[RPBE on rescaled r2SCAN geometries] iridium silicide IrSi [Pnma, orthorhombic], one Ar atom captured by the Si monovacancy, Ar coordinated by 6 Ir and 2 Si, vacancy formation energy included, Ar referenced to Ar gas and removed Si to elemental Si (remark: not checked against measurements): E_sol (no ZPE) = 8.33 eV, ZPE-corrected solution energy (ZPE from r2SCAN) = 8.37 eV